Simulation summary

## triclinic C9H5N in P-1, No. 2, at a pressure of 1 GPa
HSE06+D3(BJ) results
remark: doubtful
m_e*: 2.04 m₀

## monoclinic C2N4O4Se3 in C2/c, No. 15
r2SCAN+D3(BJ)-ATM results
m_e*: 2.14 m₀

## tetragonal SeO3 in P-42_1c, No. 114, at a pressure of 4 GPa
TASK results
m_e*: 0.71 m₀

## monoclinic As2SSe2 in C2/m, No. 12, at a pressure of 2 GPa
r2SCAN+D3(BJ) results
m_e*: 0.15 m₀

## trigonal Ta2Li2SeO3 in P3m1, No. 156
HSE06 results
m_e*: 0.69 m₀

## tetragonal Na2SiMoN4 in I-4, No. 82, (001) biaxial strain, ε = +1.5%
vdW-DF-C09 results
m_e*: 1.78 m₀

## C8H6O4S2W in P-1, at 1 GPa
r2SCAN+D3(BJ) results
remark: doubtful: the cell isn't fully relaxed
m_e*: 3.04 m₀

## orthorhombic Ta2Sr2O7 in Cmc2_1, No. 36, (001) biaxial strain, ε = +3%
PBEsol results
m_e*: 0.76 m₀

## tetragonal Bi2CuNaO2S2 in P-4m2, No. 115
WC results
m_e*: 0.21 m₀

## rhombohedral NbScSrBaO6 in R3, No. 146
SOGGA results
m_e*: 0.66 m₀

## orthorhombic ScGa5N6 in Pmm2, No. 25
MGGAC results
m_e*: 0.24 m₀

## C5H7Br2N5 in Pnma
TASK results
m_e*: 2.98 m₀

## rhombohedral HgCsN3O6 in R3, No. 146, (0001) biaxial strain, ε = -4.5%
TASK results
m_e*: 0.41 m₀

## orthorhombic NbLi3S2Se2 in Cmm2, No. 35, (100) biaxial strain, ε = -0.8%
PBEsol results
remark: doubtful
m_e*: 1.68 m₀

## AuRhGeS4 in Imma
WC results
m_e*: 0.33 m₀

## triclinic C10H6Cl6N2O2 in P-1, No. 2
HSE06+D3(BJ) results
m_e*: 1.26 m₀